Simulation summary

| formula | system | method | remark | energy shift upon doping of the lowest component of the split valence band maximum [eV] | Bloch spectral weight of the lowest level of the split VBM [%] | E_v(doped) − E_v(undoped) for the second-lowest sublevel of the split edge [eV] | weight of the second-lowest split VBM level in the spectral function [%] |
|---|---|---|---|---|---|---|---|
| P6₃mc phase of ZnO with 1.39% of its zinc atoms replaced by hafnium (5.9×10²⁰ cm⁻³) | periodic neutral impurities, r2SCAN lattice of the undoped host, spin-orbit coupling neglected | LAK on r2SCAN geometries | not checked against measurements | -0.299 | 17 | 0.057 | 74 |